Computed values

At the DFT-PBEsol level, the band of the C-C stretch of CH bonded to two C and Ru (the lower in wavenumber of 2 such; one mode per cell) at the reacting site after the step O-H* + RuCpEt(CO)2 → O-Ru(C5H5)(CO)2* + C2H6 on α-cristobalite SiO2(101) with 4.9 single silanols per nm² (1.6 nm² cell) (remark: such values missed their lab check in r2SCAN+rVV10; the product may have lower forms) shows a harmonic wavenumber of 1115 1/cm.